Computed values

Within r2SCAN+rVV10, the reaction N-H* + Hf(NEtMe)4 → N-Hf(NEtMe)3* + HNEtMe (Hf(NEtMe)4 = tetrakis(ethylmethylamido)hafnium) at a full inhibitor layer of acetic acid (bound by AcOH + NH2* → C2H3O2* + NH3; 4.3 per nm²), less one molecule per cell, on NH2/NH-terminated amorphous Si3N4 (4.3 NH2/nm², 4.3 NH/nm²) (1.16 nm² periodic slab model) (remark: one patch of a glass that a learned potential made; the slab has a lower form) is found to have a d_short(H-N) of the reacting pairs at the TS of 1.23 Å, a longer of the two reacting H-N distances at the TS of 1.43 Å, a d_short(Hf-N) of the reacting pairs at the TS of 2.23 Å and a longer of the two reacting Hf-N distances at the TS of 3.86 Å. Within r2SCAN+rVV10, the reaction O-H* + Hf(NMe2)4 → O-Hf(NMe2)3* + HNMe2 (Hf(NMe2)4 = tetrakis(dimethylamido)hafnium) at a full inhibitor layer of butyltrihydroxysilane (bound by Si(nBu)(OH)3 + H* → SiC4H11O2* + H2O; 2.8 per nm²) on amorphous SiO2 surface bearing 4.1 OH groups per nm² (1.45 nm² periodic slab model) (remark: an unconfirmed saddle; one patch of a glass that a learned potential made; the slab has a lower form) is found to have a length of the reacting H–N bond in the transition-state structure of 1.05 Å, a length of the reacting Hf–O bond in the transition-state structure of 3.12 Å, a length of the reacting O–H bond in the transition-state structure of 1.63 Å and a length of the reacting Hf–N bond in the transition-state structure of 2.32 Å.